Simulation summary

Calculations on tetrakis(dimethylamido)hafnium adsorbed on a full inhibitor layer of (dimethylamino)trimethylsilane (bound by SiMe3(NMe2) + H* → SiC3H9* + C2H7N; 3.1 per nm²) on OH-terminated monoclinic HfO2(-111) (2.3 terminal and 2.3 bridging OH nm⁻²) (10 Pa gas pressure, 1.31 nm² cell) with transition-state theory on r2SCAN+rVV10 (remark: not checked against measurements; with estimated vibrations) yield a log10 of the equilibrium fractional coverage by the intact molecule, ignoring reactions (250 °C) of -9.7.
Calculations on Mo(CO)6 adsorbed on a full inhibitor layer of bis(dimethylamino)dimethylsilane (bound by SiMe2(NMe2)2 → SiC4H12N* + C2H6N*; 1.1 per nm²), less one molecule per cell, on bare TiN(100) surface (10 Pa gas pressure, 1.78 nm² cell) with transition-state theory on rev-vdW-DF2//r2SCAN+rVV10 (remark: not checked against measurements; its electronic state is in doubt; with estimated vibrations) yield a log10 of the equilibrium fractional coverage by the intact molecule, ignoring reactions (250 °C) of -2.6.